Computed values

formula  system  method  remark  ΔN_Bader of the electrode due to the defect (positive for electrons gained)  minimum bond length at the C atom (C–Ti bond) [angstrom]  qB(C), the net Bader charge [e]
C on O's site in a stack of monoclinic HfO2(010) between TiN(001) electrodes with 3.7 more O per nm²  2.2 Å from the electrode's outer plane at interface 1, at a site bonded to 2 Hf + 1 Ti, 9.4×10¹³ per cm²  r2SCAN meta-GGA  one site in one model  -0.46  1.88  -1.78